Calculated properties

La4Sc4PS10Cl(1 -1 1) slab [P1]
functional: r2SCAN meta-GGA
surface energy: 0.70 J/m²

Sr23SiO24(0 1 0) slab [Amm2]
functional: r2SCAN meta-GGA
remark: may be polar
surface energy: 0.57 J/m²

SrHfSiO5(1 0 0) slab [C2/c]
functional: r2SCAN+rVV10
surface energy: 0.89 J/m²

Cs4Li4Cu2Ga2Se5S3(1 3 2) slab [C2]
functional: r2SCAN meta-GGA
surface energy: 0.31 J/m²

uranyl selenite(1 0 0) slab [C2/c], another cut
functional: r2SCAN+D4
surface energy: 0.11 J/m²

NiSeS(0 1 1) slab [Pmn21]
functional: r2SCAN+rVV10
remark: may be polar
surface energy: 0.83 J/m²

TlPa2O6 [P-3m1], (0001) surface
functional: r2SCAN+rVV10
surface energy: 0.37 J/m²

CdIn2Se2S2 [F-43m], (311) surface
functional: r2SCAN meta-GGA
surface energy: 0.43 J/m²

Ta4FeSiB2(0 0 1) slab [I4/mcm]
functional: r2SCAN meta-GGA
surface energy: 3.01 J/m²

yttrium cyanamide(1 0 0) slab [C2/m]
functional: r2SCAN meta-GGA
surface energy: 0.58 J/m²

Cu(NO3)2 [I41/a], (110) surface
functional: r2SCAN+U+rVV10
remark: perhaps lowered by a distortion
surface energy: 0.41 J/m²

La16SmIr15O48(1 0 1) slab [P-1]
functional: r2SCAN meta-GGA
remark: may be polar
surface energy: 1.42 J/m²

LaY3Hf2Ta2N10(0 1 0) slab [Pm]
functional: DFT (PBEsol)
surface energy: 1.38 J/m²

Cd2TiSn2O8(3 1 -1) slab [C2/m]
functional: r2SCAN meta-GGA
surface energy: 0.83 J/m²

LiMg3Pd8Sn4(3 2 1) slab [Pm-3m]
functional: r2SCAN meta-GGA
surface energy: 1.12 J/m²

MoTeSe(10-13) slab [P-6m2]
functional: r2SCAN+rVV10
remark: may be polar
surface energy: 0.95 J/m²